DFT results

Compound & Symmetry & System & Method & Remark & Energy of formation [eV] \\
\hline
Ru$_{5}$Ir & #189 & neutral antisite Ru on the Ir sublattice, 36-atom simulation cell, Ir-rich chemical potentials & SCAN+rVV10 & doubtful: it includes the strain energy of another functional's geometry & 0.37 \\
HfZr$_{2}$NbZn$_{8}$ & #8 & neutral antisite Hf on the Zn sublattice (site 3 of 4), 36-atom supercell, elemental reference states & DFT (PBEsol) & - & 0.75 \\
Ag$_{3}$Cu & #123 & neutral vacant Ag site (site 1 of 4), 32-atom simulation cell, Cu-rich chemical potentials & r2SCAN meta-GGA & - & 1.21 \\
cubic K₂O₆RuSc & Fm3̄m, no. 225 & neutral antisite scandium on the potassium sublattice, supercell size: 40 atoms, reference: pure elements & r2SCAN meta-GGA & - & -4.92 \\
Sr$_{2}$ScO$_{3}$F & #129 & neutral vacant Sr site (22-fold site), 28-atom supercell, elemental reference states & DFT (PBEsol) & - & 8.95 \\
W3Cr2N5 & P-6m2 & neutral W vacancy (site 1 of 2), 40-atom cell, from the pure elements & DFT (PBEsol) & - & -0.74 \\
Nb$_{10}$Sn$_{7}$ & #162 & neutral O interstitial, 34-atom simulation cell, Sn-rich chemical potentials & r2SCAN+rVV10 & - & -2.39 \\
Sr$_{3}$VSi$_{2}$O$_{8}$ & #164 & neutral vacant Si site, 42-atom supercell, elemental reference states & r2SCAN meta-GGA & - & 5.37 \\
Rb$_{2}$CuF$_{5}$ & #123 & neutral vacant Cu site, 32-atom supercell, elemental reference states & HSE06 hybrid DFT & - & 8.81 \\
Sc3Pt4In & R-3m & neutral In vacancy, 32-atom cell, from the pure elements & HSE06 hybrid DFT & doubtful: it includes the strain energy of another functional's geometry & 2.27 \\
YFe$_{6}$Ga$_{6}$ & #71 & neutral vacant Fe site (site 2 of 2), 26-atom supercell, elemental reference states & SOGGA & doubtful: it includes the strain energy of another functional's geometry & 2.07 \\
WNi$_{6}$Ga & #123 & neutral vacant Ga site, 32-atom supercell, elemental reference states & HSE06 hybrid DFT & doubtful: it includes the strain energy of another functional's geometry & 2.17 \\
CdFe2O4 & I41/amd & neutral F interstitial, 28-atom cell, from the pure elements & HSE06 hybrid DFT & - & 0.38 \\
Mg5IrPt4 & P4/mmm & neutral Mg-on-Pt antisite (next to 8 Mg and 6 Pt), 40-atom cell, from the pure elements & optB88-vdW & doubtful: it includes the strain energy of another functional's geometry & 1.85 \\
W$_{5}$CrN$_{6}$ & #156 & neutral antisite W on the Cr sublattice, 48-atom supercell, elemental reference states & SevenNet-0 (machine-learned potential) & - & 0.49 \\
ordered Mg$_{0.75}$Cd$_{0.25}$F$_{2}$ & #65 & neutral vacant Mg site (site 1 of 2), 24-atom supercell, elemental reference states & SevenNet-l3i5 (machine-learned potential) & - & 12.01 \\
ordered Cd$_{0.4}$Zn$_{0.6}$Te & #160 & neutral vacant Cd site (site 1 of 2), 40-atom supercell, elemental reference states & SevenNet-l3i5+D3(BJ) (machine-learned potential) & - & 1.22 \\
ordered Sr$_{0.75}$Ca$_{0.25}$Ag & #123 & neutral vacant Sr site (site 2 of 3), 32-atom supercell, elemental reference states & HSE06 hybrid DFT & doubtful: it includes the strain energy of another functional's geometry & 1.31 \\
La$_{3}$Bi$_{2}$Te & #71 & neutral antisite Bi on the Te sublattice, 30-atom supercell, elemental reference states & r2SCAN meta-GGA & - & 1.10 \\
ZrMoS$_{4}$ & #164 & neutral vacant S site (site 3 of 4), 48-atom supercell, elemental reference states & PET-OMat-S (machine-learned potential) & doubtful: it includes the strain energy of another functional's geometry & 3.03 \\
Ge6SSeTe4 & Pm & neutral Se interstitial, 24-atom cell, from the pure elements & BEEF-vdW & doubtful: it includes the strain energy of another functional's geometry & 1.53 \\
Y2TiPd9 & P4/mmm & neutral Pd vacancy (site 2 of 4), 24-atom cell, from the pure elements & PET-OMat-S (machine-learned potential) & - & 1.50 \\
GaAlP2 & P21/m & neutral P-on-Ga antisite, 32-atom cell, from the pure elements & r2SCAN meta-GGA & - & 2.10 \\
Ta$_{2}$MoRh$_{9}$ & #123 & neutral vacant Rh site (site 2 of 4), 48-atom supercell, elemental reference states & HSE06 hybrid DFT & doubtful: it includes the strain energy of another functional's geometry & 3.25 \\